Computed values

Calculations on the band of the torsion of OH bonded to Si (one mode per cell) at the reacting site before the step O-H* + O-MoOCl3* → (O)2MoOCl2* + HCl (earlier: MoOCl4 binds at O-H and loses Cl as HCl) on a-SiO2 with 4.1 surface OH sites per nm² (cell covering 1.5 square nanometres) with r2SCAN+rVV10 (remark: such values missed their lab check in r2SCAN+rVV10; one small patch, and a learned potential made the glass; less sure, as it couples to atoms that were held) yield a harmonic vibrational frequency of 527 cm^-1 and a harmonic frequency with H replaced by D of 393 cm^-1.